DFT results

* NiO [R3̄m], Nb_Ni, substituted fraction x = 1/26: GGA-PBEsol cell parameter a 2.937 Å, lattice parameter c 7.146 Å, mean distance between the dopant and its 6 nearest neighbours 2.054 Å, relative change in volume per atom 1.797 %
* FePtPdNi5 [P4/mmm], Co substituting for Ni (next to 4 Fe and 8 Ni), 1 in 20: GGA-PBEsol cell parameter a 3.666 Å, lattice parameter c 6.978 Å, mean distance between the dopant and its 12 nearest neighbours 2.490 Å, relative change in volume per atom 0.022 %